Relaxed structures from a DFT study of the aqueous cleavage of the Si-N bond of Si(NH2)2(OH)-NH2 (a cluster model of silicon nitride) by HF with HCl; 3 further explicit waters, its parts already together

They can include metastable forms and fragments. Learned potentials proposed many of the starting structures.

The reactants' complex (1 Cl, 1 F, 15 H, 3 N, 4 O and 1 Si atoms, singlet), relaxed in B3LYP-D4 in a continuum of water:
25
pbc="F F F"
N -1.956 2.317 -0.959
Si -1.299 0.915 -0.339
N -0.167 0.212 -1.566
O -2.372 -0.153 0.145
N -0.115 1.201 1.018
F -1.601 -2.296 0.983
Cl 2.951 -1.813 0.607
O 2.31 1.043 -0.482
O 0.374 -1.167 2.352
O 0.245 -2.432 -0.938
H -2.848 2.684 -0.631
H -1.403 3.019 -1.448
H -0.509 0.32 -2.53
H -0.02 -0.833 -1.398
H -2.084 -1.094 0.527
H 0.818 1.501 0.669
H 0.07 0.318 1.585
H 3.1 1.544 -0.738
H 1.106 -2.344 -0.469
H 2.635 0.17 -0.147
H 0.788 0.627 -1.512
H -0.346 -1.697 1.926
H 1.198 -1.437 1.887
H -0.448 1.918 1.676
H -0.429 -2.522 -0.218

The products' complex (1 Cl, 1 F, 15 H, 3 N, 4 O and 1 Si atoms, singlet), relaxed in B3LYP-D4 in a continuum of water:
25
pbc="F F F"
N 0.82 -1.197 -2.895
Si 0.03 -0.653 -1.203
N -0.882 -0.244 0.444
O 1.366 -1.261 -0.459
N -1.065 2.945 -0.395
F -1.188 -1.709 -1.536
Cl 2.111 -1.363 2.581
O -0.78 -2.564 2.281
O -0.079 0.87 -1.781
O 0.849 1.479 2.12
H 1.702 -0.707 -3.073
H 0.206 -0.994 -3.69
H -1.823 0.123 0.274
H -0.993 -1.075 1.051
H 1.344 0.657 2.347
H -0.38 0.465 1.009
H -0.884 3.822 -0.889
H -1.297 -2.44 3.091
H 1.028 -2.2 -2.928
H 0.128 -2.263 2.514
H 1.505 -1.242 0.517
H 1.458 1.983 1.559
H -2.076 2.901 -0.242
H -0.634 3.033 0.529
H -0.466 1.635 -1.228

An intermediate (1 Cl, 1 F, 15 H, 3 N, 4 O and 1 Si atoms, singlet), relaxed in B3LYP-D4 in a continuum of water:
25
pbc="F F F"
N -2.5 -0.9 0.362
Si -0.595 -0.712 0.016
N 1.316 -0.471 -0.286
O -0.873 -1.202 -1.52
N -0.692 1.106 0.283
F 0.832 1.881 -1.722
Cl 2.323 -1.118 2.77
O 0.479 0.04 -3.475
O -0.346 -1.665 1.329
O 0.729 1.601 2.71
H -3.088 -0.375 -0.295
H -2.772 -0.617 1.31
H 1.712 -1.274 -0.785
H 1.495 0.37 -0.865
H 1.293 0.798 2.813
H 1.858 -0.387 0.589
H -0.167 1.584 -0.513
H -0.296 -0.881 -2.266
H -2.779 -1.883 0.268
H 1.347 -0.293 -3.747
H 1.358 2.335 2.628
H 0.535 -1.649 1.78
H -1.634 1.507 0.327
H -0.202 1.375 1.171
H 0.667 0.832 -2.884

An intermediate (1 Cl, 1 F, 15 H, 3 N, 4 O and 1 Si atoms, singlet), relaxed in B3LYP-D4 in a continuum of water:
25
pbc="F F F"
N 1.557 -0.07 2.062
Si 0.721 0.477 0.373
N -0.273 1.022 -1.209
O 1.771 1.821 0.224
N -0.435 -1.078 0.625
F -0.444 1.343 1.295
Cl -2.636 -1.184 -1.778
O -3.249 0.974 0.639
O 1.736 -0.565 -0.548
O 0.465 -2.083 -2.564
H 1.884 -1.041 2.058
H 2.382 0.51 2.242
H 0.362 1.096 -2.008
H -0.686 1.95 -1.077
H -0.477 -1.876 -2.402
H -1.046 0.402 -1.507
H -1.163 -1.199 -0.104
H 1.448 2.635 0.633
H 0.943 0.037 2.877
H -2.34 1.173 0.927
H 0.104 -1.95 0.623
H 2.505 -0.116 -0.927
H -0.941 -1.04 1.515
H 0.949 -1.569 -1.88
H -3.137 0.329 -0.089

An intermediate (1 Cl, 1 F, 15 H, 3 N, 4 O and 1 Si atoms, singlet), relaxed in B3LYP-D4 in a continuum of water:
25
pbc="F F F"
N 1.249 -1.057 -0.178
Si -0.086 -0.007 -0.944
N 0.331 0.942 -2.282
O -1.546 -0.221 -0.237
N -0.538 -1.505 -2.121
F -0.077 1.253 2.561
Cl 3.406 1.384 0.045
O 0.578 -1.311 2.577
O 0.427 1.333 0.204
O -2.575 1.255 1.785
H 1.456 -1.951 -0.637
H 2.138 -0.516 -0.147
H 0.65 1.903 -2.196
H 0.278 0.634 -3.248
H -2.841 2.156 1.548
H 0.216 -1.797 -2.753
H -1.338 -1.263 -2.717
H -1.906 0.387 0.46
H 1.014 -1.268 0.823
H -0.218 -1.836 2.748
H -0.824 -2.339 -1.596
H 1.412 1.54 0.152
H 0.195 1.301 1.247
H -1.691 1.35 2.224
H 0.292 -0.367 2.681

An intermediate (1 Cl, 1 F, 15 H, 3 N, 4 O and 1 Si atoms, singlet), relaxed in B3LYP-D4 in a continuum of water:
25
pbc="F F F"
N -0.419 0.084 -1.412
Si 1.118 -0.279 -0.691
N 1.738 1.543 -1.074
O 2.43 -0.805 -1.577
N 0.55 -2.109 -0.301
F -1.838 -2.303 1.313
Cl 0.796 2.916 1.77
O -1.815 1.633 0.554
O 1.313 -0.063 0.943
O -2.596 -0.22 2.249
H -1.069 2.12 0.976
H -1.059 -0.677 -1.636
H 1.59 1.832 -2.046
H 1.293 2.247 -0.462
H -0.314 -2.137 0.267
H 2.746 1.621 -0.903
H -3.564 -0.187 2.308
H 2.558 -1.756 -1.705
H -0.464 0.78 -2.155
H -2.328 0.522 1.619
H 1.256 0.856 1.294
H -1.372 1.088 -0.148
H 0.371 -2.675 -1.138
H 1.259 -2.612 0.243
H -2.18 -1.419 1.71
